KLi2Cu3As2 (space group R-3m), temperature: 600, bands: hse06, doping: 20 by Boltzmann transport at a constant relaxation time (r2SCAN's bands fitted to HSE06's, with spin-orbit coupling) => thermopower at 600 K for electron doping of 10²⁰ cm⁻³ within the constant scattering time approximation -232 μV K⁻¹, conductivity effective mass at an electron concentration of 10²⁰ cm⁻³ and 600 K 0.37 m0, complexity factor N_v*K* at an electron doping level of 10²⁰ cm⁻³ and T = 600 K 7.0, n-type PF_max (600 K, τ = 10 fs) 51.6 μW/(cm K²), doping-optimised n-type power factor along the most favourable axis at 600 K for a 10 fs scattering time 75.4 μW/(cm K²), n-type PF_best/PF_worst at 600 K and the optimal doping for the best axis 16.3